{"compound": "Ge DB backed by three Ge atoms near the Ge(001)/SiO2 interface", "system": "1.1 Å into the Ge from interface 2, total charge 0, reaction: Ge• + H2O → Ge-OH + H", "method": "RPBE", "remark": "one path at one site in one model; the released atom ends up bonded, not free; a higher saddle may be missing; not checked against measurements", "energy at the top of the minimum-energy path relative to the unreacted neutral dangling bond and isolated H2O [eV]": 1.86}
{"compound": "overlayer of Al2O3 on (001)-oriented In0.5Ga0.5As terminated by cations", "system": "O atom (bonded to 1 Si at 1.70 Å, 1 Al at 1.88 Å and 1 In at 2.36 Å; bonded to the added Si; 0.4 Å into the amorphous Al2O3 from the interface) at a Ga dangling bond (backed by two As and one O) with Si in place of the Ga (charge 0; 0.2 Å into the In0.5Ga0.5As from the interface) in a stack", "method": "PBEsol ΔSCF on HSE06 geometries", "remark": "atoms' shifts narrowly missed their lab check; one small model of the interface; the alloy is an ordered stand-in", "O 1s BE shift vs. the same atom without the defect [eV]": 0.55, "O 1s binding-energy shift excluding final-state screening, vs. the same atom with no defect [eV]": 0.58, "final-state (screening) contribution to the O 1s binding energy shift relative to the same atom in the defect-free structure [eV]": -0.03}
{"compound": "alpha-quartz SiO2", "space_group": "P3221", "system": "Zr on Si's site next to interstitial F, charge 0, spin 1/2, about C1 symmetry, nucleus: Si with 4 O at 1.60 to 1.62 Å, 4.58 Å from the atom with the most spin", "method": "PBEsol on HSE06 geometries", "Voronoi atomic spin population ρ [electrons]": 0.000}
{"compound": "rutile TiO2", "system": "Mo_Ti, total magnetic moment 2 μB for q = 0 and 3 μB for q = -1, metastable configuration at q = 0", "method": "DD-r2SCAN", "remark": "depends on the cell's size", "offset ΔQ of the potential energy curve minima for charge states 0 and -1 [amu^½ Å]": 1.83, "maximum atomic displacement between charge states 0 and -1 [Å]": 0.09}
{"compound": "the reaction cod* → cyclo[CH2CH2CHCHCH2CHCHCH]* + H* on Rh(100)", "system": "cod: 1,5-cyclooctadiene", "method": "RPBE//rev-vdW-DF2", "energy barrier for the surface reaction from the adsorbed initial state [eV]": 0.23, "transition-state level on the energy profile, with the gas-phase reactant as zero [eV]": -0.07}
{"compound": "amorphous indium gallium zinc oxide with an atomic ratio of In:Ga:Zn = 3:1:1", "system": "In atom (bonded to 5 O; 3.97 Å from the defect) at an O vacancy with one H 2.2 Å away (charge -1; as H on metal; the missing O was bonded to 2 In and 1 Zn; the metals nearest to the vacant site are In at 1.6 Å, Zn at 1.7 Å, In at 2.4 Å, Ga at 3.3 Å and In at 3.5 Å)", "method": "LAK on r2SCAN geometries", "remark": "such values missed their lab check, which had only other elements; a learned potential made the glass; it may ionize in a larger cell; metals trap two of the electrons, and in HSE06 such forms are almost never as stable as charge +1", "¹¹⁵In C_Q [MHz]": 238}
{"compound": "Ni2Si", "space_group": "Pnma, orthorhombic", "system": "Mg_Ni, energetically preferred site among the inequivalent ones", "method": "r²SCAN", "remark": "not checked against measurements", "heat of solution of magnesium (references: bulk Mg and bulk Ni) [eV]": 1.21}
{"compound": "hydroxylated α-Al2O3(0001), with 15.3 bridging OH per nm²", "system": "reaction O-H* + CoCp(CO)2 → O-Co(CO)2* + CpH (first ligand exchange), 1.37 nm² cell", "method": "RPBE//r2SCAN+rVV10", "remark": "not checked against measurements", "adsorption energy before reaction (negative if bound) [eV]": 0.24, "reaction energy ΔE, separated reactants → adsorbed products (before desorption) [eV]": 3.18}
{"compound": "reconstructed clean C54-TiSi2(001) after adsorption of 7.7 F per nm²", "system": "1.57 nm² surface cell", "method": "r2SCAN+rVV10", "remark": "a rebuilt layer, which a real surface needn't reach", "mean Bader partial charge of newly added fluorine bonded to 1 silicon and 1 titanium [e]": -0.87, "mean F–Ti interatomic distance for added F bonded to 1 Si and 1 Ti [Å]": 2.220, "mean F-Si bond length for added F bonded to 1 Si and 1 Ti [Å]": 1.638}
{"compound": "amorphous InGaZnO4", "system": "Zn atom (with a share of the trapped electrons; neighbours O at 1.95 and 1.97 Å; H at 1.61 Å; nearest metal In at 2.63 Å; 1.61 Å from the defect) at an O vacancy holding one H (charge -1; as H on metal; the missing O was bonded to 2 In and 2 Zn; nearest metals Zn at 1.8 Å, Zn at 2.0 Å, In at 2.1 Å, In at 2.6 Å and Zn at 3.8 Å)", "method": "r²SCAN", "remark": "such values missed their lab check; a learned potential made the glass; it may ionize in a larger cell; metals trap two of the electrons, and in HSE06 such forms are almost never as stable as charge +1", "⁶⁷Zn NMR quadrupolar coupling parameter C_Q [MHz]": 29.2, "quadrupole asymmetry parameter η": 0.34}
{"compound": "Ru(0001), with a quarter layer of O in hcp hollows (2×2)", "system": "surface Ru atom (bonded to 9 Ru, and to O of the adsorbate; 1.2 Å below the adsorbate-free surface's top heavy atom) beside intact adsorbed SOCl2, coverage 0.99 per nm²", "method": "r2SCAN on r2SCAN+rVV10 geometries", "remark": "at best metastable, as a reacted form is lower", "net Bader charge of the ruthenium atom in the ground state [e]": 0.14, "Ru Bader charge (core-hole state, incl. hole charge) [e]": -0.15}
{"compound": "MgO", "space_group": "Fm-3m, cubic", "system": "nearest-neighbor Al_Mg–B_Mg pair, charge +1, spin 1/2, about Cs symmetry, nucleus: B with 3 O at 1.53 Å and 3 Mg at 2.53 Å, part of the defect and with the most spin", "method": "HSE06", "remark": "in a test radical the isotropic part was over 25% off the all-electron value", "A(¹¹B) principal value (smallest in magnitude) [MHz]": 617, "¹¹B principal hyperfine component A2 (intermediate in magnitude) [MHz]": 617, "largest-magnitude principal value of A(¹¹B) [MHz]": 732, "part of the ¹¹B hyperfine constant a_iso due to core-electron spin polarization [MHz]": -35.7}